First-principles data

crystal, system, method, remark, calculated mean energy of the Sb p level in the gap (above the valence band edge) [eV], calculated bottom of the Sb p level in the gap (above the valence band edge) [eV], calculated top of the Sb p level in the gap (above the valence band edge) [eV], occupancy of the Sb p level in the band gap [%], share on Sb of the Sb p level in the gap [%]
"zinc-blende SiC (3C, F-43m) containing 7.6×10²⁰ Sb atoms/cm³ in place of 1.56% of the C atoms", "regularly spaced neutral dopants, constrained to the pristine r2SCAN cell, no SO coupling", r²SCAN, not checked against measurements; the valence band edge is ill-defined, 0.14, -0.50, 0.33, 100, 27